Simulation summary

We ran rev-vdW-DF2 on Ru(C2H5)Cp(CO)2 adsorbed on Ru(0001) precovered with 1.9 (Cp) per nm² (slab area 1.59 × 10⁻¹⁴ cm² per cell) and found that its net Bader charge of the adsorbate is -1.11 e, its adsorption-induced work function change is -0.22 eV and its highest unscaled harmonic adsorbate frequency ω_max is 3162 cm-1.
We ran HISS on interstitial F in zinc-blende SiGe (F-43m) (an ordered alloy, net spin 0 μB at charge +1 and 1 μB at charge 0) (remark: the same atoms are lower as another defect; one charge is never the lowest (negative U); such values missed their lab check) and found that its Franck–Condon shift dFC in charge state +1, from the geometry of charge state 0 is 0.36 eV, its dimensionless Huang–Rhys coupling constant S for the defect relaxing in charge state +1 from its charge 0 geometry is 16, its effective mode energy in charge state +1, one-dimensional +1/0 configuration coordinate is 22 meV, its effective mode energy in charge state 0, one-dimensional +1/0 configuration coordinate is 17 meV and its free-to-bound emission linewidth at 0 K (hole capture in charge state 0) is 0.19 eV.
We ran PBEsol ΔSCF on r2SCAN+rVV10 geometries on a C atom (in C5H5; bonded to H and 2 C, and to Cu of the surface; one of 4 alike) of reacted MgCp2 (split into C5H5Mg (on Cu) and C5H5 (on Cu)) on Cu(111) (clean surface) (areal coverage of 1.14 per square nanometer) (remark: its lab check passed, but had no case like this; other products may be lower) and found that its Fermi-referenced C 1s XPS binding energy calibrated to a single measured peak is 284.15 eV.
When the etch step (*Ge)3GeCl + H(g) → (*Ge)2GeHCl + *Ge• (H• breaking the Ge-Ge back bond) on Ge(111) with one Cl on each top Ge atom (periodic surface cell, 1.25 nm² in area) is calculated with RPBE//r2SCAN+rVV10 (remark: r2SCAN+rVV10 missed its lab check on barriers; its electronic state is in doubt; semilocal DFT tends to lower or remove radicals' barriers; the saddle may be that of another motion), the reverse barrier is 0.84 eV.
When an isolated Sb adatom on clean β-Mo₂N(001) (adsorption only, no surface reaction) is calculated with RPBE (remark: the same calculation in r2SCAN+rVV10 missed its lab check), the energy released on adsorbing a free atom from vacuum (positive if exothermic) is 3.83 eV.
We ran LAK ΔSCF on r2SCAN geometries on an O atom (neighbours In at 2.03 Å (which has 6 O), In at 2.04 Å (5 O), In at 2.07 Å (5 O); 2.66 Å from the defect) at interstitial H (charge -1; as H on metal; nearest metals In at 1.8 Å, In at 2.1 Å, Zn at 2.9 Å, In at 3.4 Å and In at 3.5 Å) in InGaZnO₄ in a low-density amorphous state at 5.53 g/cm³ (remark: not checked against measurements; a learned potential made the glass; usually not the lowest form at this charge; without the cell's charged background, about 0.2 eV higher per unit of positive charge) and found that its O 1s core-level shift (CLS) from the mean O binding energy in the pristine film is -0.97 eV.
We ran PBE0-D3(BJ) on the gas-phase reaction Si(OMe)3(StBu) → Si(OMe)3 + StBu and found that its Si-S bond length to the leaving ligand in the reactant is 2.113 angstrom, its cumulative Wiberg-Mayer bond order of the leaving ligand to the remaining fragment is 0.94, its compliance-based force constant of the bond that breaks is 251 N/m, its Q_Bader(L), L = leaving ligand, reactant geometry is -0.69 e and its vertical electronic dissociation energy (unrelaxed fragments) is 399 kJ mol⁻¹.
We ran PBEsol on r2SCAN geometries on Ru_i in amorphous Ti₃₈B₂₅N₃₇ (atom relaxed after insertion at the largest voids, unweighted mean over sites) (remark: the same calculation in r2SCAN missed its lab check; a learned potential made the glass; single hops understate the barrier to diffusion) and found that its lowest hopping barrier (single jump) is 1.62 eV and its saddle-point energy of the lowest-barrier hop relative to bulk Ru is 1.95 eV.